Computed values

Compound & Space group & System & experiment & Theory & Result \\
\hline
Pb2FeNbO6 & P4/mmm & biaxially strained by -1% in the (100) plane & - & SevenNet-0 (machine-learned potential) & volume 13 Å³/atom \\
Ti4Si3Ge & P2/m & - & - & r²SCAN & volume 15 Å³/atom \\
YFeO3 (yttrium orthoferrite) & Pm-3m & - & YFeO3 (perovskite, Pnma): density = 5.667 g/cm³ (from unit-cell volume) & PBEsol & density 6.231 g/cm³; mean distance to the nearest neighbour 2.013 Å; lattice constant a 3.717 Å; mean distance from the Y site to its 12 nearest neighbours 2.628 Å \\
ordered In0.5Ga0.25Al0.25Sb & Pmm2 & [010] axis strained uniaxially by -1.5% & - & r²SCAN & energy relative to the unstrained cell 1.705 meV/atom; uniaxial stress, positive in tension -1.141 GPa \\
Zn3InAlO6 & R3m & biaxially strained by -1% in the (0001) plane & - & r²SCAN & strain normal to the (0001) plane 0.829 % \\
AlCo6P4 & P-6m2 & - & - & PET-OMat-S (machine-learned potential) & formation energy -0.6 eV/atom \\
VW & Cmmm & biaxially strained by -4.5% in the (001) plane & - & PBE & density of states within about 0.2 eV of the Fermi level 0.790 states/eV per atom; mean Fermi velocity 5.548 10⁵ m/s; energy relative to the unstrained cell 75.95 meV/atom; mean in-plane stress, positive in tension -19.89 GPa \\
BSnN2Cl & I-4m2 & - & - & PBEsol & electron effective mass 0.24 m_e \\